Simulation summary

Y5Ni2Sb [I4/mcm] was studied in r²SCAN, where its net magnetic moment μ equals 0.0 μB/atom.

S3 Ti1 V1 [P2$_1$/m] was studied in r²SCAN, where its net magnetic moment μ equals 0.0 μB/atom.

Within r²SCAN, Y2IrGe [Amm2] is found to have a net magnetic moment μ of 0.0 μB/atom.

Within r2SCAN+rVV10, P3 S1 Y4 [R-3m] is found to have a net magnetic moment μ of 0.0 μB/atom.

CuAu-ordered Ga$_{0.5}$Al$_{0.5}$As [P-4m2] was studied in r2SCAN+rVV10, where its net magnetic moment μ equals 0.0 μB/atom.

Cu6 Mn1 Nb1 Se8 [F-43m] was studied in r²SCAN, where its net magnetic moment μ equals 0.0 μB/atom.

ordered Ga$_{0.25}$Al$_{0.75}$As [P-43m] was studied in HSEsol, where its net magnetic moment μ equals 0.0 μB/atom.

Within r²SCAN, γ-Ga [Cmcm] is found to have a net magnetic moment μ of 0.0 μB/atom.